the reaction Co(tmeda)Cl2* + SiI3* → Co(tmeda)Cl* + SiClI3* on Si-terminated CoSi2(111), tmeda: tetramethylethylenediamine; optB88-vdW//rev-vdW-DF2 (remark: this method puts whole depositions too far uphill); reaction energy at infinite separation of the adsorbed species: 0.09 eV
reaction AlH(iPr-amd)* → AlH* + iPr-amd* on Al-terminated θ-CuAl2(001), iPr-amd: N,N'-diisopropylacetamidinate; r²SCAN+rVV10//rev-vdW-DF2 (remark: this method puts whole depositions too far uphill); reaction energy at infinite separation of the adsorbed species: -0.07 eV
the reaction Mo(PF3)* → Mo* + PF3* on Si-terminated Mo3Si(110); optB88-vdW//rev-vdW-DF2 (remark: this method puts whole depositions too far uphill); reaction energy at infinite separation of the adsorbed species: -0.01 eV
W(110) with 8.0×10¹⁴ F/cm² on its terrace, etch step *WOF2 + *F → WOF3(g) (the W is an adatom, and takes F from the terrace), 1.13 nm² cell; r²SCAN+rVV10 (remark: not checked against measurements); ΔE$_{rxn}$ (to adsorbed products): -0.05 eV
SiH$_{2}$I(a) → SiH$_{2}$(a) + I(a) on the (110) face of CsCl-prototype RuSi terminated by both Ru and Si; RPBE//rev-vdW-DF2 (remark: not checked against measurements); reaction energy at infinite separation of the adsorbed species: -0.06 eV
the reaction CHCHCHCHCH* → CHCHCHCH* + CH* on Si-terminated hexagonal MoSi2(10-11); rev-vdW-DF2 (remark: not checked against measurements); reaction energy at infinite separation of the adsorbed species: -0.07 eV
reaction Zn(C2H5)(hfac)* → Zn(hfac)* + C2H5* on Cu(111), hfac: hexafluoroacetylacetonate; rev-vdW-DF2 (remark: this method puts whole depositions too far uphill); reaction energy at infinite separation of the adsorbed species: 0.05 eV
β-Si$_{3}$N$_{4}$(0001) (surface groups per nm²: 6.0 Si-H, 6.0 NH), reaction Si-H* + aniline → Si-NHPh* + H2, 1.50 nm² cell; r²SCAN+rVV10 (remark: not checked against measurements); ΔE, separated reactants → adsorbed products: -0.72 eV; energy of the separated products relative to the separated reactants: -0.64 eV; product desorption energy: 0.09 eV
Si$_{32}$P$_{4}$O$_{74}$ supercell representing PSG with Si/P = 8, reaction P-O + HF → P-F + H-O of one molecule with one P-O bond, at one 1.57 Å bond picked as typical, with the attacked P bonded to 4 O, and the leaving O to 1 P and 1 Si at an angle of 132° to the bond; r²SCAN on r²SCAN+rVV10 geometries (remark: the same calculation in r2SCAN+rVV10 missed its lab check on reaction energies; the glass is a bond-switching model); overall reaction energy from the free gas molecule and guest-free glass to the product (negative if downhill): 0.01 eV
the reaction CO2* → CO* + O* on Rh(211) precovered with 15.0 O per nm², 1.07 nm² cell; rev-vdW-DF2 (remark: not checked against measurements; the surface itself rearranges; an adsorbed state may be short-lived; the search may have missed a lower arrangement of the layer); reaction energy at infinite separation of the adsorbed species: 1.92 eV
reaction Al(Me-amd)(CH3)* → Al(Me-amd)* + CH3* on Ru(10-11), Me-amd: N,N'-dimethylacetamidinate; rev-vdW-DF2 (remark: this method puts whole depositions too far uphill); reaction energy at infinite separation of the adsorbed species: -0.34 eV
amorphous SiO$_{2}$ with 4.1 OH/nm², reaction O-H* + RuCpEt(CO)2 → O-RuEt(CO)2* + CpH (RuCpEt(CO)2 = dicarbonyl(cyclopentadienyl)(ethyl)ruthenium) at a full inhibitor layer of (dimethylamino)trimethylsilane (bound by SiMe3(NMe2) + H* → SiC3H9* + C2H7N; 2.8 per nm²), 1.45 nm² cell; optB88-vdW//r²SCAN+rVV10 (remark: not checked against measurements; one patch of a glass that a learned potential made; the separated products may be too high; the slab has a lower form); energy of the separated products relative to the separated reactants: 2.44 eV
reaction HI* + O* → OH* + I* on Ni/Si-terminated NiSi(010) (axes b < a < c); optB88-vdW//rev-vdW-DF2 (remark: not checked against measurements); reaction energy at infinite separation of the adsorbed species: -1.03 eV
surface step CH$_{2}$CH* + O* → C$_{2}$H$_{2}$* + OH* on the (211) face of iridium; optB88-vdW//rev-vdW-DF2 (remark: not checked against measurements); reaction energy at infinite separation of the adsorbed species: -0.01 eV
amorphous TiO$_{2}$ with 4.1 OH/nm², reaction Hf(MeCp)2Me(OMe) → Hf(MeCp)2(OMe)* + Me* (Hf(MeCp)2Me(OMe) = methoxo(methyl)bis(methylcyclopentadienyl)hafnium), 1.46 nm² cell; r²SCAN+rVV10 (remark: not checked against measurements; one patch of a glass that a learned potential made); ΔE$_{rxn}$ (separated reactants → adsorbed products, surface annealed): -1.49 eV
otherwise H-terminated Si(001)-(2×1), reaction SiCl3* + H* → SiCl2* + HCl(g) (elimination from an adsorbed fragment; the group's Cl leaves with the other site's H, and its Si atom bonds to that site) at the two atoms of one dimer (Si-SiCl3 and Si-H), 2.36 nm² cell; r²SCAN+rVV10 (remark: not checked against measurements); reaction energy to the separated products: 2.35 eV; reaction energy with products still adsorbed: 2.11 eV; E$_{des}$ of the gaseous product: 0.24 eV